According to r2SCAN+rVV10, Ca3Sc8In3Se8S8 [R-3m, no. 166] has a magnetic moment of 0.00 μB per atom.
At the HSEsol level, AgCd2InSe4 (silver cadmium indium selenide) [I-42m, no. 121] shows a theoretical direct band gap of 1.11 eV, a crystallographic density Dx of 5.76 g/cm³ and an E_hull (compound itself excluded from the hull) of 1 meV/atom.